Simulation summary

The (110) surface plane of Al₂YN₃ (Cmc2₁) (5.0 Å thick) was studied in HSE06@PBE, where its computed E_gap equals 2.69 eV. Within HSE06@PBE, the (0001) surface plane of alpha-Ga₂O₃ (4.5 Å thick) is found to have an ionisation energy of 7.42 eV. Within WC, the (110) surface plane of B1 HfN (9.5 Å thick) is found to have a near-Fermi-level density of states (DOS, window half-width ≈ 0.2 eV) of 0.416 states/eV per atom. Within DFT (PBEsol), the (110) surface of chalcopyrite CuAlS2 (I-42d) (7.4 Å film) is found to have a conduction band minimum below the vacuum level of 3.90 eV. B substituting for Si in Ge₂Si (P2₁/m) (1 out of 8) was studied in PET-OMat-S (machine-learned potential), where its substitution energy E_sub equals 0.78 eV. Within DFT (r2SCAN), an atomically thin sheet of GeSe₂ (P3̄m1) (1 monolayer) is found to have a conduction band minimum below the vacuum level of 5.69 eV. The (001) surface plane of rutile MoO₂ (P4₂/mnm) (4.8 Å thick) was studied in DFT (PBE), where its electron work function equals 3.21 eV. Experiment gives MoO2 (P21/c) a work function of 5.9 eV (photoemission spectroscopy). The (10-10) surface of V2WC3 (P-62c) (12.8 Å film) was studied in DFT (PBEsol), where its surface formation energy equals 3.20 J m-2. Within DFT (PBEsol), the (101̄0) surface plane of Al₂Ru (P3̄m1) (19.8 Å thick) is found to have an electron work function of 4.32 eV. Al₄P₃As (Amm2) was studied in GFN1-xTB (tight binding), where its cell volume per atom equals 21.4 Å3/atom. Within DFT (PBEsol), the (111) surface plane of Ti₂Ni (Fm3̄m) (10.0 Å thick) is found to have an electron work function of 3.01 eV. Within DFT (r2SCAN), the (001) surface plane of orthorhombic BaBr₂ (4.9 Å thick) is found to have a computed lowest direct band-gap energy E_dir of 5.794 eV.